- Ca2GeSe3 (space group Immm): r2SCAN+rVV10 energy of formation -1.6 eV/atom
- Ga2PdRu (space group Fm-3m): DFT-r2SCAN energy of formation -0.5 eV/atom
- C16H8Cl2N6NiO4 (space group P-1): r2SCAN+rVV10 energy of formation -0.3 eV/atom
- Mo4Co5Na2O16Cl4 (space group P-1): r2SCAN+U energy of formation -1.7 eV/atom
- Ga5Mg6Ge (space group Cmmm): DFT-r2SCAN energy of formation -0.1 eV/atom
- AlNb2TaB8 (space group P6/mmm): DFT-r2SCAN energy of formation -0.6 eV/atom
- RhNaRb2Br6 (space group P-3m1): r2SCAN+rVV10 energy of formation -1.4 eV/atom
- Cu4RhSc5 (space group P4/mmm): DFT-r2SCAN energy of formation -0.4 eV/atom